| Formula | Case | Theory | CBM effective mass [m_e] |
|---|---|---|---|
| PbSe | isolated sheet, in-plane εxx = εyy = +2.4% | optB88-vdW | 0.14 |